Computed values

Task: estimate the r2SCAN+rVV10 result for Cu₂ZnNiTe₄ [I4̄2m, no. 121].
Answer: shear modulus 11 GPa and Young's modulus 31 GPa